Computed values

Ni5Al3 (Cmmm), +2% (010) biaxial strain by EAM (force field) → softest optical mode frequency at q = 0 (negative if unstable) 103.7 cm⁻¹
CrZnAl2 (I-4m2) by r2SCAN (remark: doubtful: a missing or small moment may come from starting with too little spin, or none) → softest optical mode frequency at q = 0 (negative if unstable) 193.5 cm⁻¹
Ti2N (Cmcm) by PBEsol → softest optical mode frequency at q = 0 (negative if unstable) 182.9 cm⁻¹, e-ph coupling constant 0.280, electron MFP at room temperature 8.755 nm
ScZr2MgN (P4/mmm), lattice parameters set to ScZr2ZnN values by SG4 → softest optical mode frequency at q = 0 (negative if unstable) 190.6 cm⁻¹
Si7C (Amm2), applied [100]–[001] shear of +1.12% by r2SCAN → softest optical mode frequency at q = 0 (negative if unstable) 105.4 cm⁻¹
TiSn (P63/mmc) by HSE06 → softest optical mode frequency at q = 0 (negative if unstable) 124.2 cm⁻¹
YGeTe3 (P-31m), lattice parameters set to ScGeTe3 values by r2SCAN+D3(BJ) → softest optical mode frequency at q = 0 (negative if unstable) 41.83 cm⁻¹
Tl2CdF4 (I4/mmm) by PET-MAD-S 1.6 (machine-learned potential) → softest optical mode frequency at q = 0 (negative if unstable) -39.17 cm⁻¹
PbTiF6 (Fm-3m), on the lattice of CaTiF6 by HSE06 → softest optical mode frequency at q = 0 (negative if unstable) -127.8 cm⁻¹
AuBr (C2/m), lattice parameters set to AuI values by LDA → softest optical mode frequency at q = 0 (negative if unstable) 50.81 cm⁻¹
double perovskite Sr2AlTaO6 (Fm-3m), +2.4% uniaxial deformation along [001] by PBEsol → softest optical mode frequency at q = 0 (negative if unstable) -72.65 cm⁻¹
ordered CsBaAs0.5Sb0.5 (P4mm) by r2SCAN → softest optical mode frequency at q = 0 (negative if unstable) 19.12 cm⁻¹, mean clamped-ion dielectric constant 5.872, isotropically averaged refractive index n(λ → ∞) 2.423